DFT results

Task: estimate the DFT-r2SCAN result for Sr3Pd2Zn2P4 (space group P-3m1) (remark: metallic, and in good metals electrons carry most of the heat).
Answer: K/G 1.88, P-wave velocity VP 5.04 km/s, vt 2.81 km/s, average sound speed v_avg 3.13 km/s, Debye temperature TD 336 K and minimum lattice thermal conductivity κ_min 0.77 W m⁻¹ K⁻¹

Task: estimate the r²SCAN+rVV10 result for C13H12N2O (space group P-1).
Answer: K/G 2.29, P-wave velocity VP 3.89 km/s, vt 2.05 km/s, average sound speed v_avg 2.29 km/s, Debye temperature TD 329 K and minimum lattice thermal conductivity κ_min 1.0 W m⁻¹ K⁻¹

Q: What does DFT-r2SCAN give for YbPdIn2 (space group Cmcm) (remark: metallic, and in good metals electrons carry most of the heat)?
A: The K/G is 2.57, the P-wave velocity VP is 3.46 km/s, the vt is 1.75 km/s, the average sound speed v_avg is 1.97 km/s, the Debye temperature TD is 208 K and the minimum lattice thermal conductivity κ_min is 0.49 W m⁻¹ K⁻¹.

Task: estimate the r²SCAN+rVV10 result for NiMnTeS (space group R3m) (remark: metallic, and in good metals electrons carry most of the heat).
Answer: K/G 3.49, P-wave velocity VP 3.05 km/s, vt 1.39 km/s, average sound speed v_avg 1.57 km/s, Debye temperature TD 170 K and minimum lattice thermal conductivity κ_min 0.43 W m⁻¹ K⁻¹

Task: estimate the DFT-r2SCAN result for PdPt2In4 (space group R-3m) (remark: metallic, and in good metals electrons carry most of the heat).
Answer: K/G 5.80, P-wave velocity VP 3.45 km/s, vt 1.29 km/s, average sound speed v_avg 1.47 km/s, Debye temperature TD 158 K and minimum lattice thermal conductivity κ_min 0.44 W m⁻¹ K⁻¹

Q: What does r²SCAN+rVV10 give for Sr2AsH (space group P21/c)?
A: The K/G is 1.56, the P-wave velocity VP is 4.16 km/s, the vt is 2.45 km/s, the average sound speed v_avg is 2.71 km/s, the Debye temperature TD is 273 K and the minimum lattice thermal conductivity κ_min is 0.58 W m⁻¹ K⁻¹.

Task: estimate the r²SCAN+rVV10 result for C10H8Cl2Cu2N2 (space group P21/c).
Answer: K/G 3.27, P-wave velocity VP 3.46 km/s, vt 1.61 km/s, average sound speed v_avg 1.82 km/s, Debye temperature TD 245 K and minimum lattice thermal conductivity κ_min 0.76 W m⁻¹ K⁻¹

Q: What does DFT-r2SCAN give for Y3Zr4 (space group P63/m) (remark: metallic, and in good metals electrons carry most of the heat)?
A: The K/G is 2.32, the P-wave velocity VP is 4.27 km/s, the vt is 2.24 km/s, the average sound speed v_avg is 2.50 km/s, the Debye temperature TD is 248 K and the minimum lattice thermal conductivity κ_min is 0.54 W m⁻¹ K⁻¹.